Calculated properties

| crystal | symmetry | system | functional | remark | ν_res, lowest resonant scattering frequency of phonons, sharp or broad, from phase shifts [THz] |
|---|---|---|---|---|---|
| 4H-silicon carbide | - | Li(C) defect, 4H, C k site, -1 charge state, off-center Li, resembling a vacancy–interstitial pair | r2SCAN + T-matrix | not checked against measurements; the defect's scattering is probably a little low; a charged defect's resonance can depend on the cell's size | 6.8 |
| rhombohedral indium gallium zinc oxide | #160 | Hf(Zn) defect, ordered model, q = +2 | r2SCAN + T-matrix | not checked against measurements; the defect's scattering is probably a little low; a charged defect's resonance can depend on the cell's size; the real, disordered material conducts heat much less well | 4.1 |